r²SCAN+rVV10 run on Pnma GdScO3(110) on P63mc GaN(10-10) finished: work of separation = 2.06 J/m², shortest distance across = 1.89 Å, interface dipole = -0.40 eV
r²SCAN+rVV10 run on cubic ScS(100) on C54 RuAl₂(101) (remark: this method failed a lab check: work of separation) finished: work of separation = 1.44 J/m²
r²SCAN+rVV10 run on tetragonal BaNb₄O₆(001) on cubic PbSe(100) (remark: this method failed a lab check: work of separation) finished: work of separation = 1.29 J/m²
r²SCAN+rVV10 run on cubic TaIr₃(100) on half-Heusler TaRuSb(100) (remark: this method failed a lab check: work of separation) finished: work of separation = 4.02 J/m²
r²SCAN+rVV10 run on Al(001) on top of polar orthorhombic hafnia-type ZrO₂(100) (remark: this method failed its lab check) finished: work of separation = 1.22 J/m², work of adhesion (at most twice the metal's surface energy) = 1.22 J/m², contact angle = 89 degrees
r²SCAN+rVV10 run on tetragonal InGaP₂(100) [zincblende (110)] on zinc-blende BN(110) finished: work of separation = 0.46 J/m², shortest distance across = 1.87 Å, interface dipole = -0.23 eV
r²SCAN+rVV10 run on orthorhombic Cu₃Sn(100) on trigonal HfS₂(0001) (remark: this method failed a lab check: work of separation) finished: work of separation = 0.37 J/m²
r²SCAN+rVV10 run on Ag(001) on top of PdSi(111) finished: work of separation = 2.06 J/m², work of adhesion (at most twice the metal's surface energy) = 2.06 J/m², contact angle = 54 degrees, spacing = 1.73 Å
r²SCAN+rVV10 run on R-3m BaNiF6(11-20) on R3m ZrCl2(0001) finished: work of separation = 0.40 J/m², shortest distance across = 2.79 Å, interface dipole = 2.78 eV
r²SCAN+rVV10 run on tetragonal AgTcO₄(112) on wolframite-type InNbO₄(010) finished: work of separation = 0.68 J/m², shortest distance across = 2.20 Å, interface dipole = 0.27 eV
r²SCAN+rVV10 run on hexagonal PdTe(10-10) on orthorhombic perovskite BaTiO₃(010) (remark: this method failed a lab check: work of separation) finished: work of separation = 0.55 J/m²
r²SCAN+rVV10 run on Cu(111) on top of Sc-terminated ScB₂(11−21) finished: work of separation = 2.48 J/m², work of adhesion (at most twice the metal's surface energy) = 2.48 J/m², contact angle = 70 degrees, spacing = 1.82 Å
r²SCAN+rVV10 run on monoclinic AlNbO₄(001) on orthorhombic CuSbS₂(001) finished: work of separation = 0.38 J/m², shortest distance across = 2.81 Å, interface dipole = -0.21 eV
r²SCAN+rVV10 run on K(110) on VSi-ended V3Si(001) (A15 structure) finished: work of separation = 1.18 J/m², work of adhesion (at most twice the metal's surface energy) = 0.26 J/m², contact angle = 0 degrees, spacing = 2.67 Å
r²SCAN+rVV10 run on trigonal BaSb₂O₆(10-11) on orthorhombic AlGaN₂(010) [wurtzite (10-10)] finished: work of separation = 1.87 J/m², shortest distance across = 1.91 Å, interface dipole = 0.05 eV
r²SCAN+rVV10 run on I-42d SiO2(101) on R-3c Fe2O3(0001) finished: work of separation = 1.05 J/m², shortest distance across = 1.61 Å, interface dipole = 3.02 eV